Calculated properties

Formula, Symmetry, Case, Method, Remark, Result
orthorhombic indium monosulfide, -, -, "r2SCAN+rVV10 with independent particles and HSE06's gap, where absorption reaches 1 per μm", "by direct transitions alone, 0.62 eV above the indirect gap", threshold energy hν for an absorption coefficient of 1 per micron 2.42 eV
sulvanite Cu3NbTe4, P-43m, -, phonons at Γ and the response to a field (r2SCAN+rVV10), -, ε_s (AMSET input) 9.8; ħω_po 17 meV
Fe5Ir4, I4/mmm, -, r2SCAN, -, atomic volume 13.2 Å^3/atom
indium monotelluride, P63/mmc, "temperature: 300, mass of: In, mass: 69.7", "Boltzmann equation in r2SCAN+rVV10, with In's mass set to 69.7", -, "wave-like tunneling fraction of the lattice thermal conductivity at room temperature from the Boltzmann transport equation in r2SCAN with the mass of one element altered 0.46 %; Γ_4ph/Γ_total of heat-carrying phonons at room temperature (r2SCAN, BTE, mass of one element changed) 19.8 %; mean free path above which phonons carry half of the heat at room temperature (Boltzmann transport equation, r²SCAN, altered mass for one element) 85.9 nm; lattice thermal conductivity along the a axis at room temperature from the Boltzmann transport equation in r2SCAN with the atomic mass of one element changed 8.83 W/(m K); b-axis lattice thermal conductivity at room temperature (BTE, r2SCAN) with the atomic mass of one element changed 8.83 W/(m K); lattice thermal conductivity along the c axis at room temperature (BTE, r2SCAN, one element's mass modified) 1.37 W/(m K)"